Relaxed structures from a DFT study of interstitial Ag at the Zn core of the 30° Shockley partial in ZnS (F-43m)

They can include metastable forms and reference structures, such as a clean host or a free molecule. Learned potentials proposed many of the starting structures, and made any amorphous part.

The defect in the dipole's cell (AgS288Zn288, charge -2, net moment 1 μB), relaxed in r2SCAN:
577
Lattice="20.4859 -18.6917 0.9476 19.2474 18.6917 -1.1336 0 0 15.2456" pbc="T T T"
Zn 25.91 9.768 -0.56
Zn 23.724 6.674 -0.483
S 10.459 8.916 -0.523
S 23.706 8.995 -0.471
S 25.901 12.082 -0.501
S 14.909 5.801 -0.39
S 21.545 5.854 -0.399
Zn 17.107 6.583 -0.369
S 17.102 8.925 -0.39
Zn 12.671 9.681 -0.434
Zn 19.302 9.718 -0.403
S 12.7 12.03 -0.415
S 19.318 12.054 -0.37
Zn 14.911 12.806 -0.363
Zn 21.52 12.856 -0.409
S 21.556 15.187 -0.334
Zn 17.182 15.946 -0.287
Zn 19.605 0.395 -0.087
Zn 12.992 0.324 -0.017
S 22.025 -3.484 0.114
Zn 17.569 -2.722 0.105
Zn 24.223 -2.662 0.127
S 15.399 -3.517 0.176
S 26.541 -6.558 0.268
Zn 15.448 -5.834 0.252
S 28.758 -3.368 0.337
S 13.274 -6.653 0.359
Zn 28.749 -5.75 0.376
Zn 11.04 -2.736 0.393
Zn 8.863 -5.841 0.548
S 8.844 -3.542 0.64
Zn 31.03 -2.707 0.602
S 35.455 -3.546 0.66
Zn 4.521 -2.701 0.742
S 37.804 -0.406 0.765
Zn 35.628 0.385 0.812
Zn 29.151 0.559 0.795
S 4.587 -0.367 0.852
S 31.321 -0.398 0.857
Zn 2.427 0.422 0.919
Zn 9.137 0.307 0.966
S 35.751 2.719 0.979
Zn 4.833 3.529 1.1
Zn 31.414 3.554 1.082
S 9.323 2.675 1.227
S 29.211 2.868 1.234
S 31.444 5.876 1.161
Zn 7.122 6.608 1.267
Zn 27.023 6.707 1.306
S 27.012 9.017 1.344
Zn 24.897 3.608 1.412
S 11.56 5.757 1.429
S 24.835 5.928 1.421
Zn 24.817 12.872 1.419
Zn 11.571 3.371 1.47
S 18.237 5.831 1.541
Zn 13.764 6.545 1.503
Zn 20.431 6.618 1.51
S 13.778 8.901 1.477
S 20.411 8.952 1.5
Zn 15.982 9.688 1.513
Zn 22.607 9.752 1.45
S 16.011 12.031 1.542
S 22.611 12.078 1.49
Zn 18.216 12.826 1.54
S 16.113 2.71 1.607
S 22.739 2.755 1.579
Zn 18.299 3.493 1.617
S 18.268 15.163 1.613
Zn 20.476 15.972 1.581
Zn 22.929 0.427 1.738
S 20.743 -0.374 1.831
Zn 16.31 0.377 1.823
S 14.165 -0.413 1.893
S 23.085 -15.932 2.031
S 18.708 -3.492 2.018
Zn 20.897 -2.703 2.003
Zn 18.7 -15.165 2.062
S 18.77 -12.83 2.13
S 25.375 -12.816 2.128
Zn 20.973 -12.032 2.107
S 21.005 -9.693 2.129
Zn 23.213 -8.898 2.14
S 23.23 -6.552 2.109
Zn 18.759 -5.82 2.102
S 25.473 -3.369 2.064
Zn 14.267 -2.731 2.077
Zn 26.426 0.707 2.098
Zn 14.395 -12.057 2.206
S 14.398 -9.738 2.247
S 27.625 -9.723 2.216
Zn 16.587 -8.937 2.17
S 16.57 -6.614 2.155
Zn 25.438 -5.736 2.155
Zn 29.842 -8.969 2.313
S 29.856 -6.607 2.289
Zn 12.166 -5.872 2.272
S 12.131 -3.584 2.263
Zn 27.744 -2.698 2.345
Zn 9.977 -8.936 2.382
S 9.961 -6.629 2.439
Zn 32.081 -5.875 2.435
S 32.134 -3.534 2.507
S 5.583 -3.501 2.635
Zn 34.359 -2.76 2.57
Zn 7.799 -2.695 2.567
S 34.562 -0.424 2.717
Zn 38.888 0.403 2.684
S 28.323 -0.454 2.782
S 1.329 -0.381 2.817
S 7.834 -0.387 2.752
Zn 5.706 0.412 2.764
Zn 32.397 0.388 2.773
Zn 34.672 3.509 2.894
S 32.478 2.721 2.973
S 5.928 2.753 3.006
Zn 8.198 3.44 3.117
Zn 30.351 6.659 3.079
Zn 28.158 3.64 3.16
S 8.217 5.81 3.179
S 28.14 5.941 3.196
S 26.012 2.794 3.321
Zn 10.445 6.543 3.317
Zn 23.731 6.648 3.345
S 10.457 8.909 3.282
Zn 25.904 9.766 3.265
S 25.898 12.079 3.317
S 12.759 2.665 3.417
S 14.904 5.804 3.419
S 21.545 5.848 3.417
Zn 17.102 6.586 3.44
S 17.096 8.928 3.421
S 23.708 8.974 3.351
Zn 12.667 9.677 3.377
Zn 19.297 9.719 3.407
S 12.697 12.026 3.396
S 19.314 12.055 3.442
Zn 14.908 12.806 3.449
Zn 21.517 12.856 3.403
S 19.434 2.727 3.533
Zn 14.947 3.455 3.49
Zn 21.615 3.516 3.474
S 21.553 15.186 3.478
Zn 17.179 15.945 3.527
S 10.93 -0.545 3.704
S 17.442 -0.395 3.74
S 24.057 -0.362 3.696
Zn 19.608 0.397 3.708
Zn 12.988 0.325 3.792
Zn 21.993 -15.155 3.941
S 22.055 -3.474 3.919
Zn 17.57 -2.721 3.911
Zn 24.259 -2.677 3.936
S 19.781 -15.952 3.963
S 22.063 -12.815 4.01
Zn 17.674 -12.051 4.043
Zn 24.279 -12.038 4.032
Zn 19.891 -8.926 4.035
S 19.887 -6.593 4.008
Zn 22.087 -5.808 4.006
S 15.4 -3.517 3.986
S 15.48 -12.854 4.102
S 17.693 -9.721 4.071
S 24.307 -9.692 4.05
Zn 26.522 -8.929 4.112
S 26.539 -6.574 4.076
Zn 15.448 -5.835 4.061
Zn 13.29 -8.965 4.161
S 13.273 -6.657 4.169
Zn 28.777 -5.882 4.227
Zn 11.038 -2.737 4.205
S 11.086 -9.72 4.272
S 28.841 -3.548 4.262
Zn 8.86 -5.843 4.362
Zn 31.063 -2.767 4.439
S 8.842 -3.544 4.452
S 35.452 -3.546 4.476
Zn 4.519 -2.703 4.555
S 37.801 -0.407 4.586
Zn 35.624 0.38 4.645
S 4.585 -0.368 4.665
S 31.374 -0.44 4.697
Zn 2.424 0.42 4.733
Zn 29.276 0.466 4.678
Zn 9.134 0.305 4.777
Ag 26.188 0.309 4.763
S 35.743 2.715 4.796
Zn 4.831 3.524 4.911
Zn 31.424 3.534 4.895
S 9.32 2.673 5.037
S 29.233 2.763 5.024
S 31.434 5.852 4.973
Zn 7.119 6.596 5.078
Zn 27.024 6.665 5.117
S 11.557 5.754 5.241
S 24.846 5.842 5.235
S 27.008 8.979 5.157
Zn 24.813 12.87 5.234
Zn 11.568 3.369 5.28
Zn 24.89 3.509 5.262
S 18.23 5.829 5.35
Zn 13.759 6.545 5.314
Zn 20.423 6.616 5.319
S 13.773 8.901 5.29
S 20.405 8.949 5.31
Zn 15.977 9.689 5.324
Zn 22.602 9.748 5.258
S 22.608 12.074 5.3
S 16.108 2.708 5.414
S 22.72 2.725 5.392
Zn 18.292 3.492 5.421
S 16.007 12.032 5.355
Zn 18.212 12.827 5.352
S 18.265 15.164 5.427
Zn 20.473 15.973 5.393
S 20.717 -0.394 5.632
Zn 16.305 0.374 5.626
Zn 22.883 0.395 5.554
S 14.161 -0.417 5.7
S 23.082 -15.934 5.843
S 18.701 -3.502 5.823
Zn 20.89 -2.722 5.801
Zn 18.694 -15.17 5.876
S 18.764 -12.835 5.943
S 25.371 -12.822 5.938
Zn 20.968 -12.039 5.919
S 20.997 -9.701 5.941
S 23.218 -6.569 5.922
Zn 18.753 -5.83 5.909
S 25.447 -3.421 5.887
Zn 14.263 -2.736 5.885
Zn 14.388 -12.069 6.017
S 27.622 -9.738 6.025
Zn 16.58 -8.945 5.98
Zn 23.205 -8.913 5.953
S 16.564 -6.622 5.964
Zn 25.43 -5.783 5.97
S 14.391 -9.75 6.058
Zn 29.85 -9.018 6.142
S 29.879 -6.67 6.141
Zn 12.16 -5.882 6.082
S 12.127 -3.592 6.073
Zn 27.711 -2.768 6.14
Zn 9.97 -8.954 6.191
S 9.956 -6.646 6.25
Zn 32.091 -5.9 6.26
S 32.153 -3.557 6.353
S 5.581 -3.504 6.447
Zn 34.371 -2.77 6.398
Zn 7.797 -2.697 6.379
S 27.956 -0.427 6.386
Zn 38.881 0.4 6.505
S 1.324 -0.38 6.633
S 7.833 -0.39 6.563
S 34.542 -0.431 6.554
Zn 5.706 0.411 6.575
Zn 32.381 0.383 6.633
Zn 34.667 3.503 6.714
S 32.47 2.712 6.801
S 5.928 2.751 6.817
Zn 8.199 3.436 6.93
Zn 30.332 6.631 6.89
Zn 28.141 3.549 6.958
S 8.217 5.805 6.992
S 28.13 5.862 6.998
Zn 10.448 6.529 7.138
Zn 23.729 6.633 7.136
S 10.463 8.892 7.114
Zn 25.904 9.75 7.074
S 25.896 12.065 7.126
S 12.754 2.661 7.227
S 25.987 2.7 7.193
S 14.899 5.8 7.229
S 21.539 5.843 7.221
Zn 17.096 6.585 7.248
S 17.093 8.926 7.23
S 23.706 8.959 7.15
Zn 12.67 9.67 7.198
Zn 19.291 9.719 7.215
S 12.702 12.021 7.226
Zn 21.513 12.859 7.209
S 19.42 2.721 7.338
Zn 14.941 3.451 7.299
Zn 21.598 3.512 7.287
S 19.312 12.054 7.25
Zn 14.912 12.803 7.269
S 21.554 15.188 7.286
Zn 17.181 15.944 7.345
S 10.926 -0.552 7.513
S 17.427 -0.403 7.546
S 23.992 -0.406 7.516
Zn 19.589 0.392 7.514
Zn 12.983 0.321 7.6
S 22.018 -3.494 7.727
Zn 17.562 -2.73 7.718
Zn 26.121 0.4 7.71
S 19.776 -15.955 7.778
Zn 21.989 -15.16 7.753
S 22.059 -12.821 7.822
Zn 24.275 -12.049 7.844
Zn 19.879 -8.938 7.846
S 19.869 -6.606 7.819
Zn 22.068 -5.829 7.817
S 15.392 -3.526 7.794
Zn 24.224 -2.738 7.758
S 15.469 -12.861 7.916
Zn 17.665 -12.059 7.855
S 17.681 -9.729 7.882
S 24.302 -9.704 7.862
Zn 26.52 -8.95 7.923
S 26.532 -6.597 7.892
Zn 15.439 -5.845 7.871
Zn 13.278 -8.98 7.971
S 13.265 -6.671 7.979
Zn 28.765 -5.892 8.036
Zn 11.036 -2.743 8.015
S 11.073 -9.746 8.081
S 28.813 -3.549 8.058
Zn 8.857 -5.851 8.172
S 8.839 -3.552 8.262
S 35.455 -3.548 8.304
Zn 31.035 -2.785 8.256
Zn 4.519 -2.701 8.365
S 37.783 -0.407 8.407
S 4.588 -0.368 8.477
S 31.2 -0.435 8.493
Zn 2.429 0.42 8.543
Zn 35.602 0.377 8.479
Zn 29.103 0.455 8.496
Zn 9.135 0.304 8.588
S 35.736 2.711 8.616
Zn 4.833 3.523 8.723
Zn 31.402 3.526 8.716
S 31.419 5.844 8.787
S 9.322 2.672 8.851
S 29.212 2.739 8.85
Zn 7.12 6.595 8.891
Zn 27.031 6.638 8.924
S 24.835 5.86 9.036
S 27.01 8.958 8.961
Zn 24.813 12.871 9.039
Zn 11.571 3.364 9.097
Zn 24.867 3.539 9.08
S 11.559 5.749 9.061
Zn 13.763 6.538 9.131
Zn 20.415 6.618 9.122
S 13.779 8.894 9.107
S 20.402 8.951 9.115
Zn 15.982 9.683 9.139
Zn 22.596 9.756 9.052
S 22.606 12.08 9.104
S 16.099 2.704 9.223
S 22.702 2.727 9.198
Zn 18.28 3.491 9.228
S 18.225 5.828 9.156
S 16.015 12.026 9.169
Zn 18.218 12.824 9.165
S 18.273 15.16 9.238
Zn 20.479 15.972 9.205
S 20.692 -0.398 9.432
Zn 16.292 0.369 9.432
Zn 22.854 0.401 9.394
S 14.151 -0.423 9.509
S 18.684 -3.51 9.634
Zn 20.87 -2.727 9.617
S 27.286 -0.409 9.61
S 23.084 -15.935 9.654
Zn 18.689 -15.174 9.691
Zn 20.961 -12.051 9.731
S 23.184 -6.6 9.734
Zn 18.742 -5.837 9.721
S 25.349 -3.499 9.698
Zn 14.26 -2.741 9.697
S 18.756 -12.841 9.755
S 25.372 -12.824 9.75
Zn 14.374 -12.076 9.83
S 20.984 -9.715 9.752
S 27.623 -9.739 9.84
Zn 16.571 -8.952 9.792
Zn 23.191 -8.938 9.765
S 16.554 -6.629 9.775
Zn 25.395 -5.839 9.785
Zn 27.562 -2.736 9.845
S 14.381 -9.757 9.869
Zn 12.157 -5.887 9.892
S 12.124 -3.597 9.884
Zn 9.967 -8.962 10.001
Zn 29.846 -9.004 9.959
S 29.87 -6.651 9.956
S 9.953 -6.653 10.059
Zn 32.084 -5.882 10.077
S 32.127 -3.533 10.176
Zn 34.349 -2.757 10.21
Zn 7.798 -2.698 10.189
S 5.582 -3.503 10.256
Zn 38.892 0.401 10.307
S 1.332 -0.382 10.442
S 7.836 -0.39 10.375
S 34.445 -0.412 10.356
Zn 5.71 0.413 10.387
Zn 32.251 0.402 10.456
Zn 34.649 3.504 10.526
S 32.446 2.725 10.623
S 5.93 2.753 10.63
Zn 8.201 3.44 10.743
Zn 30.325 6.634 10.709
Zn 28.127 3.521 10.799
S 8.218 5.81 10.806
S 28.131 5.853 10.814
Zn 23.706 6.677 10.923
S 10.461 8.906 10.929
S 23.699 8.994 10.948
Zn 25.906 9.76 10.87
S 25.898 12.074 10.93
S 12.76 2.659 11.043
S 25.953 2.762 10.992
S 14.906 5.797 11.045
S 21.53 5.854 11.023
Zn 10.447 6.54 10.952
S 17.1 8.922 11.044
Zn 12.672 9.674 11.007
Zn 19.299 9.717 11.029
S 12.705 12.024 11.031
Zn 21.518 12.857 11.022
S 19.405 2.722 11.143
Zn 14.948 3.448 11.116
Zn 21.578 3.523 11.091
Zn 17.104 6.58 11.065
S 19.317 12.052 11.064
Zn 14.914 12.804 11.075
S 21.558 15.186 11.099
Zn 17.184 15.945 11.15
S 10.931 -0.549 11.327
S 23.948 -0.392 11.308
Zn 19.561 0.393 11.314
S 17.407 -0.408 11.353
Zn 12.991 0.32 11.418
Zn 26.086 0.469 11.375
S 21.993 -3.497 11.542
Zn 17.559 -2.732 11.535
S 19.783 -15.955 11.586
Zn 21.994 -15.159 11.564
S 22.061 -12.821 11.633
S 19.86 -6.611 11.631
Zn 22.057 -5.83 11.631
S 15.388 -3.528 11.607
Zn 24.19 -2.716 11.571
S 15.463 -12.86 11.727
Zn 17.66 -12.061 11.666
Zn 24.278 -12.048 11.656
S 17.677 -9.732 11.693
S 24.305 -9.704 11.674
Zn 19.875 -8.942 11.658
Zn 26.524 -8.943 11.736
S 26.531 -6.592 11.703
Zn 15.437 -5.845 11.684
Zn 13.276 -8.979 11.785
S 13.263 -6.67 11.791
Zn 28.745 -5.806 11.82
S 28.75 -3.444 11.782
Zn 11.038 -2.741 11.827
S 11.072 -9.742 11.894
Zn 8.86 -5.847 11.981
S 8.842 -3.548 12.073
S 35.458 -3.547 12.098
Zn 30.988 -2.709 12.067
Zn 4.521 -2.701 12.176
S 37.788 -0.406 12.197
Zn 35.609 0.382 12.237
S 4.59 -0.367 12.288
S 31.099 -0.374 12.347
Zn 9.139 0.306 12.401
Zn 2.431 0.422 12.355
S 35.743 2.715 12.413
Zn 4.835 3.528 12.536
Zn 31.398 3.559 12.552
S 31.431 5.875 12.604
S 9.324 2.674 12.663
S 29.207 2.831 12.728
Zn 7.123 6.608 12.704
Zn 27.023 6.679 12.715
Zn 24.822 3.647 12.837
S 24.813 5.953 12.822
S 27.012 8.996 12.763
Zn 24.817 12.872 12.85
Zn 11.573 3.368 12.908
S 11.562 5.753 12.87
Zn 13.766 6.541 12.941
Zn 20.427 6.617 12.942
S 13.782 8.897 12.916
S 20.41 8.951 12.931
Zn 15.986 9.685 12.95
Zn 22.604 9.756 12.873
S 22.61 12.081 12.919
S 16.111 2.705 13.042
S 22.685 2.752 12.991
S 18.235 5.826 12.974
S 16.015 12.029 12.977
Zn 18.22 12.825 12.975
S 18.271 15.163 13.047
Zn 20.479 15.972 13.015
Zn 18.295 3.488 13.053
S 20.647 -0.394 13.232
S 27.147 -0.388 13.25
Zn 22.799 0.419 13.159
S 14.163 -0.418 13.328
Zn 16.309 0.371 13.258
Zn 20.874 -2.716 13.442
Zn 29.205 0.602 13.382
S 23.087 -15.932 13.466
Zn 18.693 -15.171 13.496
Zn 20.964 -12.047 13.541
S 23.184 -6.596 13.544
Zn 18.746 -5.832 13.537
S 18.687 -3.507 13.451
S 25.337 -3.493 13.498
Zn 14.265 -2.736 13.511
S 18.76 -12.838 13.564
S 25.376 -12.817 13.564
Zn 14.385 -12.061 13.644
S 20.987 -9.711 13.563
Zn 16.578 -8.945 13.605
Zn 23.193 -8.933 13.575
S 16.558 -6.622 13.588
Zn 25.391 -5.827 13.593
Zn 27.531 -2.685 13.62
S 14.389 -9.744 13.682
S 27.625 -9.723 13.655
S 29.854 -6.597 13.743
Zn 12.164 -5.878 13.705
S 12.129 -3.589 13.697
Zn 29.84 -8.962 13.761
Zn 9.973 -8.945 13.812
S 9.959 -6.637 13.87
Zn 32.081 -5.869 13.872
S 32.129 -3.527 13.946
Zn 34.357 -2.762 14.005
Zn 7.8 -2.695 14
S 5.584 -3.501 14.068
S 34.541 -0.426 14.139
Zn 38.887 0.403 14.11
S 1.328 -0.38 14.249
S 7.837 -0.387 14.187
Zn 5.71 0.414 14.199
Zn 32.38 0.376 14.192
Zn 34.669 3.512 14.329
S 32.482 2.718 14.416
S 5.931 2.754 14.442
Zn 30.343 6.672 14.522
Zn 8.201 3.443 14.553
Zn 28.096 3.677 14.609
S 8.22 5.814 14.616
S 28.128 5.978 14.629
S 25.923 2.921 14.692
Zn 10.447 6.548 14.756
S 12.762 2.664 14.854
Zn 14.95 3.452 14.928
Zn 21.611 3.519 14.916
S 23.886 -0.379 15.04
S 19.431 2.726 14.97
S 10.932 -0.544 15.139
Zn 26.046 0.569 15.079
S 17.438 -0.396 15.181
S 19.783 -15.951 15.394
Zn 21.995 -15.154 15.374
S 22.066 -12.814 15.444
S 19.875 -6.6 15.444
Zn 22.073 -5.814 15.446
S 15.478 -12.852 15.536
Zn 17.672 -12.053 15.477
Zn 24.282 -12.035 15.468
S 17.688 -9.723 15.505
S 24.312 -9.688 15.485
Zn 19.885 -8.931 15.471
Zn 13.291 -8.96 15.598
Zn 26.528 -8.916 15.551
S 11.086 -9.707 15.707
